non-crystalline HfO₂ with 6.7 surface OH groups per square nanometer, reaction Hf(NMe2)4 → HfC8H24N4(H)* (in which the surface's O-H bond parts, with what it took from the surface in brackets; Hf(NMe2)4 = tetrakis(dimethylamido)hafnium) at a full inhibitor layer of butyl(dimethylamino)dimethylsilane (bound by SiMe2(nBu)(NMe2) + H* → SiC6H15* + C2H7N; 2.5 per nm²), 1.19 nm² cell, gas at 10 Pa by transition-state theory on optB88-vdW//r2SCAN+rVV10 (remark: not checked against measurements; a product has no bond to the surface, and might desorb; one patch of a glass that a learned potential made; with estimated vibrations) -> lg(k_rev/s⁻¹), T = 250 °C 9.2
bare ruthenium(0001), reaction [C3H3N2]* + Ru(tmm)(CO)3 → [C3H3N2]Ru(tmm)(CO)2* + CO (Ru(tmm)(CO)3 = tricarbonyl(trimethylenemethane)ruthenium) at a full inhibitor layer of imidazole (bound by imidazole → C3H3N2* + ½ H2; 4.4 per nm²), less one molecule per cell,, 1.57 nm² cell by rev-vdW-DF2//r2SCAN+rVV10 (remark: not checked against measurements; other bonds change too) -> reaction energy from the separated reactants to the adsorbed products -1.70 eV, reaction energy from the separated reactants to the separated products 0.23 eV
bare TiN(100) slab, reaction RuCpEt(CO)2 → Ru(C5H5)(CO)2* + Et* (RuCpEt(CO)2 = dicarbonyl(cyclopentadienyl)(ethyl)ruthenium) at a full inhibitor layer of acetic acid (bound by AcOH → C2H3O2* + ½ H2; 5.6 per nm²), 1.78 nm² cell, gas at 10 Pa by transition-state theory on r2SCAN+rVV10 (remark: not checked against measurements; a product has no bond to the surface, and might desorb; an unconfirmed saddle; other bonds change too; the product can fall back, so it assumes a further step that takes 1 s; with estimated vibrations) -> log10 of the net rate per site in s⁻¹ at 150 °C, ignoring competing reactions -33.1, log10 of the net rate per site in s⁻¹ at 250 °C, ignoring competing reactions -29.6, log10 of the net rate per site in s⁻¹ at 350 °C, ignoring competing reactions -27.2
non-crystalline SiO₂ with an areal fluorine density of 4.1 atoms nm⁻², reaction Ru(PhEt)(Et-chd) → Ru(PhEt)* + Et-chd (Ru(PhEt)(Et-chd) = (1-ethyl-1,4-cyclohexadiene)(ethylbenzene)ruthenium), 1.45 nm² cell, gas at 10 Pa by transition-state theory on r2SCAN+rVV10 (remark: this method missed its lab check on sticking probabilities; a higher saddle may lie on the way; a lower path may exist; a structure isn't fully relaxed; an unconfirmed saddle; an upper limit; crowded by its periodic images; one patch of a glass that a learned potential made; the slab has a lower form) -> Arrhenius activation energy Ea with the adsorbed state as initial state, T = 250 °C 2.01 eV, log10 of the attempt frequency for reaction from the adsorbed state in s⁻¹ at 250 °C 13.9, log10 of the forward rate constant from the adsorbed state (s⁻¹) at 250 °C -5.4
bare tungsten(110), reaction ZrCp(NMe2)3 → C11H22N3Zr* + H* (by C-H scission; ZrCp(NMe2)3 = (cyclopentadienyl)tris(dimethylamido)zirconium) at a full inhibitor layer of (dimethylamino)trimethylsilane (bound by SiMe3(NMe2) → SiC5H14N* + ½ H2; 2.0 per nm²), 1.48 nm² cell by optB88-vdW//r2SCAN+rVV10 (remark: not checked against measurements; a product has no bond to the surface, and might desorb) -> reaction energy from the separated reactants to the adsorbed products 0.11 eV